| formula | space group | system | method | remark | result | experimental value |
|---|---|---|---|---|---|---|
| PrWN3 | R3c, rhombohedral | - | r2SCAN | 4f moments left out | net magnetic moment μ 0.00 μB per atom | - |
| Ac2RuTl | P4/mmm, tetragonal | - | r²SCAN+rVV10 | - | net magnetic moment μ 0.00 μB per atom | - |
| bridgmanite (magnesium metasilicate) | Pnma, orthorhombic | - | r2SCAN | - | mass density 4.10 g/cm3; energy above the convex hull of competing phases 201 meV/atom; cohesive energy (E_coh) 5.85 eV per atom | density 4.108 g/cm³ (orthorhombic perovskite) |
| ThCoSi | P4/nmm, tetragonal | - | r²SCAN+rVV10 | - | net magnetic moment μ 0.41 μB per atom | - |
| Ni4GaGe3 | P2_1/m, monoclinic | - | r2SCAN | - | mean atomic volume 13.2 Å3/atom | - |
| MgPt2TiO4 | C2/m | (111) surface | r2SCAN | - | E_vac − EF 4.68 eV | - |
| CaMo2Si2C | P4/mmm, tetragonal | - | PBE | - | net magnetic moment μ 0.00 μB per atom | - |
| sample of Si with an initial P concentration of 4×10²⁰ cm⁻³ in the top 20 nm and a background B concentration of 4×10¹⁸ cm⁻³, held at 1200 °C for 0.001 seconds | - | - | VASP (r²SCAN) with the Fermi model | - | advance of the dopant front during drive-in 4.07 nm; sheet resistivity 255 Ω/sq; junction steepness 0.660 nm/decade; active doping level at the surface 27.6 10¹⁹ cm⁻³ | - |